DFT results

Q: What does r2SCAN+U give for holmium ferrite (HoFeO$_{3}$) (space group Pnma) (temp. 600 K)?
A: The percentage ratio of third-order to harmonic forces under classical thermal sampling is 20, the percentage share of four-phonon interactions in the scattering of heat-conducting phonons is 16 and the percentage of κ$_{lat}$ carried by phonon coherences is 24.

Q: What does DFT-r2SCAN give for LiNd2HO3 (space group Immm) (at 300 K)?
A: The percentage ratio of third-order to harmonic forces under classical thermal sampling is 14, the percentage share of four-phonon interactions in the scattering of heat-conducting phonons is 20 and the percentage of κ$_{lat}$ carried by phonon coherences is 7.

Q: What does DFT-r2SCAN give for copper barium tin sulfide (BaCu$_{2}$SnS$_{4}$) (space group P3$_{1}$21) (temp. 300 K)?
A: The percentage ratio of third-order to harmonic forces under classical thermal sampling is 22, the percentage share of four-phonon interactions in the scattering of heat-conducting phonons is 9 and the percentage of κ$_{lat}$ carried by phonon coherences is 10.

Task: estimate the DFT-r2SCAN result for Al2SiO4F2 (space group Pnma) (at 300 K).
Answer: percentage ratio of third-order to harmonic forces under classical thermal sampling 12, percentage share of four-phonon interactions in the scattering of heat-conducting phonons 3 and percentage of κ$_{lat}$ carried by phonon coherences 3

Q: What does r2SCAN+U give for FeTi$_{2}$O$_{10}$P$_{2}$ (space group P2$_{1}$/c) (temp. 300 K)?
A: The percentage ratio of third-order to harmonic forces under classical thermal sampling is 13, the percentage share of four-phonon interactions in the scattering of heat-conducting phonons is 9 and the percentage of κ$_{lat}$ carried by phonon coherences is 18.

Task: estimate the DFT-r2SCAN result for La$_{2}$N$_{2}$Se (space group C2/c) (temp. 300 K).
Answer: percentage ratio of third-order to harmonic forces under classical thermal sampling 16, percentage share of four-phonon interactions in the scattering of heat-conducting phonons 9 and percentage of κ$_{lat}$ carried by phonon coherences 5

Task: estimate the DFT-r2SCAN result for ZnY$_{2}$S$_{4}$ (space group Fd$\bar{3}$m) (temp. 600 K).
Answer: percentage ratio of third-order to harmonic forces under classical thermal sampling 28, percentage share of four-phonon interactions in the scattering of heat-conducting phonons 15 and percentage of κ$_{lat}$ carried by phonon coherences 9

Task: estimate the DFT-r2SCAN result for praseodymium orthotantalate (PrTaO$_{4}$) (space group P2$_{1}$/c) (temp. 600 K).
Answer: percentage ratio of third-order to harmonic forces under classical thermal sampling 20, percentage share of four-phonon interactions in the scattering of heat-conducting phonons 18 and percentage of κ$_{lat}$ carried by phonon coherences 42

Task: estimate the r2SCAN+rVV10 result for Ag$_{3}$Er$_{2}$CsTe$_{5}$ (space group Cmcm) (temp. 300 K).
Answer: percentage ratio of third-order to harmonic forces under classical thermal sampling 25, percentage share of four-phonon interactions in the scattering of heat-conducting phonons 14 and percentage of κ$_{lat}$ carried by phonon coherences 25

Q: What does r2SCAN+U give for LiMoO2 (space group R-3m) (at 600 K)?
A: The percentage ratio of third-order to harmonic forces under classical thermal sampling is 25, the percentage share of four-phonon interactions in the scattering of heat-conducting phonons is 16 and the percentage of κ$_{lat}$ carried by phonon coherences is 13.

Task: estimate the r2SCAN+rVV10 result for AgCu2NbSe4 (space group P-42m) (at 300 K).
Answer: percentage ratio of third-order to harmonic forces under classical thermal sampling 20, percentage share of four-phonon interactions in the scattering of heat-conducting phonons 17 and percentage of κ$_{lat}$ carried by phonon coherences 1

Task: estimate the r2SCAN+rVV10 result for KMgSb (space group P4/nmm) (at 300 K).
Answer: percentage ratio of third-order to harmonic forces under classical thermal sampling 20, percentage share of four-phonon interactions in the scattering of heat-conducting phonons 10 and percentage of κ$_{lat}$ carried by phonon coherences 2

Task: estimate the r2SCAN+U+rVV10 result for RbVCl3 (space group P63/mmc) (at 300 K).
Answer: percentage ratio of third-order to harmonic forces under classical thermal sampling 24, percentage share of four-phonon interactions in the scattering of heat-conducting phonons 30 and percentage of κ$_{lat}$ carried by phonon coherences 13

Q: What does DFT-r2SCAN give for Au$_{2}$Sr$_{5}$O$_{8}$ (space group I4/mmm) (temp. 300 K)?
A: The percentage ratio of third-order to harmonic forces under classical thermal sampling is 17, the percentage share of four-phonon interactions in the scattering of heat-conducting phonons is 9 and the percentage of κ$_{lat}$ carried by phonon coherences is 9.

Task: estimate the DFT-r2SCAN result for Bi$_{2}$SrO$_{6}$ (space group P$\bar{3}$1m) (temp. 600 K).
Answer: percentage ratio of third-order to harmonic forces under classical thermal sampling 21, percentage share of four-phonon interactions in the scattering of heat-conducting phonons 9 and percentage of κ$_{lat}$ carried by phonon coherences 8

Q: What does DFT-r2SCAN give for distrontium stannate (Sr$_{2}$SnO$_{4}$) (space group Pbam) (temp. 600 K)?
A: The percentage ratio of third-order to harmonic forces under classical thermal sampling is 24, the percentage share of four-phonon interactions in the scattering of heat-conducting phonons is 9 and the percentage of κ$_{lat}$ carried by phonon coherences is 10.

Task: estimate the DFT-r2SCAN result for Pt$_{4}$Ti$_{2}$HfSb$_{4}$ (space group I$\bar{4}$2m) (temp. 300 K).
Answer: percentage ratio of third-order to harmonic forces under classical thermal sampling 15, percentage share of four-phonon interactions in the scattering of heat-conducting phonons 3 and percentage of κ$_{lat}$ carried by phonon coherences 1

Task: estimate the r2SCAN+rVV10 result for Sr2MnAs2 (space group Ibam) (at 300 K).
Answer: percentage ratio of third-order to harmonic forces under classical thermal sampling 18, percentage share of four-phonon interactions in the scattering of heat-conducting phonons 7 and percentage of κ$_{lat}$ carried by phonon coherences 5

Q: What does r2SCAN+rVV10 give for Ga$_{4}$MnZnSe$_{8}$ (space group P$\bar{4}$) (temp. 300 K)?
A: The percentage ratio of third-order to harmonic forces under classical thermal sampling is 18, the percentage share of four-phonon interactions in the scattering of heat-conducting phonons is 8 and the percentage of κ$_{lat}$ carried by phonon coherences is 1.

Q: What does DFT-r2SCAN give for Sn$_{2}$BaO$_{3}$ (space group Cmcm) (temp. 300 K)?
A: The percentage ratio of third-order to harmonic forces under classical thermal sampling is 21, the percentage share of four-phonon interactions in the scattering of heat-conducting phonons is 19 and the percentage of κ$_{lat}$ carried by phonon coherences is 15.

Task: estimate the r2SCAN+rVV10 result for Sc$_{5}$RbTe$_{8}$ (space group C2/m) (temp. 600 K).
Answer: percentage ratio of third-order to harmonic forces under classical thermal sampling 29, percentage share of four-phonon interactions in the scattering of heat-conducting phonons 26 and percentage of κ$_{lat}$ carried by phonon coherences 30

Q: What does r2SCAN+U give for manganese(III) arsenate (MnAsO$_{4}$) (space group P2$_{1}$/c) (temp. 600 K)?
A: The percentage ratio of third-order to harmonic forces under classical thermal sampling is 22, the percentage share of four-phonon interactions in the scattering of heat-conducting phonons is 25 and the percentage of κ$_{lat}$ carried by phonon coherences is 38.

Task: estimate the r2SCAN+rVV10 result for GaHgSbTe (space group R3m) (temp. 300 K).
Answer: percentage ratio of third-order to harmonic forces under classical thermal sampling 21, percentage share of four-phonon interactions in the scattering of heat-conducting phonons 30 and percentage of κ$_{lat}$ carried by phonon coherences 4

Task: estimate the DFT-r2SCAN result for Hf$_{7}$Ca$_{2}$O$_{16}$ (space group R$\bar{3}$) (temp. 600 K).
Answer: percentage ratio of third-order to harmonic forces under classical thermal sampling 18, percentage share of four-phonon interactions in the scattering of heat-conducting phonons 9 and percentage of κ$_{lat}$ carried by phonon coherences 32